Task: estimate the r²SCAN+U result for Ni2Te3O8 (C2/c).
Answer: calculated bandgap 3.49 eV

Q: What does r²SCAN give for the (110) surface plane of BiLiCs2F6 (Fm-3m)?
A: The surface energy γ is 0.29 J/m2.

Task: estimate the r²SCAN result for Ga2Ni9Mn (P4/mmm).
Answer: shear modulus μ 92 GPa and Young modulus 238 GPa

Task: estimate the r²SCAN result for Zr5CdPb3 (P63/mcm).
Answer: calculated bandgap 0.00 eV

Task: estimate the HSE result for Na2Cu2Si4O11·2H2O (P-1).
Answer: calculated minimum vertical gap between the valence and conduction bands 4.69 eV

Task: estimate the derived from the RPA on the volume (on r²SCAN's orbitals) result for Sr3In(BO3)3 (R-3).
Answer: ρ_RPA 4.69 g/cm³

Q: What does r²SCAN give for Zr5ScN6 (C2/m)?
A: The mass per unit volume is 6.79 g/cm³, the decomposition energy (negative if stable) is 7 meV/atom, the crystal binding energy relative to isolated atoms is 7.10 eV/atom and the total DOS at the Fermi energy is 0.28 per eV per atom.

Task: estimate the r²SCAN result for CdRh4Sc3 (R-3m).
Answer: average volume per atom 16.4 Å3/atom

Task: estimate the r²SCAN result for CdNiLa (P-62m).
Answer: shear modulus μ 25 GPa and Young modulus 68 GPa

Task: estimate the r²SCAN result for the (22-1) surface plane of In2Ti6O (C2/m).
Answer: surface energy γ 1.64 J/m2

Task: estimate the rev-vdW-DF2 result for Ge2AsS2 (C2/m).
Answer: average volume per atom 24.0 Å3/atom

Q: What does r²SCAN give for the (041) surface plane of Ga2AgTb (Cmcm)?
A: The workfunction is 3.87 eV.

Task: estimate the r²SCAN result for BiNa3O4 (P2/c).
Answer: net spin moment 0.00 μB per atom

Task: estimate the HSE result for Nb3TiO6 (R-3).
Answer: calculated bandgap 1.37 eV

Task: estimate the r²SCAN result for the (10-10) surface plane of Ti2GeC MAX phase (P63/mmc).
Answer: workfunction 4.05 eV

Q: What does r²SCAN give for Sn5GaMn6Zr (P-6m2)?
A: The incompressibility is 70 GPa.